crystal	space group	method	result
HfCo2Sn	Pm-3m	PET-OMat-S (machine-learned potential)	Hill shear modulus 65.61 GPa; Young's modulus (Voigt–Reuss–Hill average) 168.8 GPa; highest Γ-point phonon frequency of the simulation cell 194.6 cm-1; ΔE relative to the Fm-3m configuration 121.5 meV/atom; ν (Hill average) 0.287; polycrystalline longitudinal elastic wave velocity v_l 4.457 km/s
CsRbSn2O3	R-3m	MACE-MPA-0+D3(BJ) (machine-learned potential)	Hill shear modulus 15.86 GPa; Young's modulus (Voigt–Reuss–Hill average) 37.81 GPa; C11 67.59 GPa; C12 18.94 GPa; C13 1.63 GPa; C33 28.08 GPa
pyrite-type NiP2	-	PET-MAD-S 1.6 (machine-learned potential)	Hill shear modulus 85.61 GPa; Young's modulus (Voigt–Reuss–Hill average) 216.3 GPa; C11 313.5 GPa; C12 71.95 GPa; C44 67.81 GPa; ν (Hill average) 0.264
tetragonal CdSrO2	P4/mmm, tetragonal	MACE-MPA-0 (machine-learned potential)	Hill shear modulus 57.08 GPa; Young's modulus (Voigt–Reuss–Hill average) 143.5 GPa; C11 169.9 GPa; C12 66.29 GPa; C13 57.39 GPa; C33 183.8 GPa
tetragonal AuGa2InP4	P-42m, tetragonal	PET-OMat-S (machine-learned potential)	Hill shear modulus 23.16 GPa; Young's modulus (Voigt–Reuss–Hill average) 62.64 GPa; C11 84.12 GPa; C12 57.71 GPa; C13 62.99 GPa; C33 106.8 GPa
BeK2SiTeSe3	P1	PET-MAD-S 1.6 (machine-learned potential)	Hill shear modulus 15.53 GPa; Young's modulus (Voigt–Reuss–Hill average) 39.75 GPa; ν (Hill average) 0.280; polycrystalline longitudinal elastic wave velocity v_l 3.765 km/s; polycrystalline transverse sound velocity 2.082 km/s; Debye characteristic temperature from elastic data 228.0 K
Ba4NiAgO8	Cmmm	SevenNet-0 (machine-learned potential)	Hill shear modulus 35.00 GPa; Young's modulus (Voigt–Reuss–Hill average) 89.90 GPa; ν (Hill average) 0.284; polycrystalline longitudinal elastic wave velocity v_l 4.330 km/s; polycrystalline transverse sound velocity 2.377 km/s; Debye characteristic temperature from elastic data 312.1 K
orthorhombic ScSrF5	Immm, orthorhombic	PET-MAD-S 1.6 (machine-learned potential)	Hill shear modulus 22.42 GPa; Young's modulus (Voigt–Reuss–Hill average) 60.76 GPa; ν (Hill average) 0.355; polycrystalline longitudinal elastic wave velocity v_l 5.671 km/s; polycrystalline transverse sound velocity 2.687 km/s; Debye characteristic temperature from elastic data 347.4 K